formula & system & functional & remark & transition level above valence band of 4H-SiC (+1/0) [eV] & transition level above valence band of 4H-SiC (0/-1) [eV] \\
\hline
interstitial H near the interface of SiO2 on 4H-SiC(11-20) & 1.5 Å into the 4H-SiC from interface 1, bonded to 1 C + 1 Si at charge +1, bonded to 2 Si at charge -1 & HISS & one site in one model; a metastable level in HSE06; the same calculation in HSE06 missed its lab check & 2.39 & 2.32 \\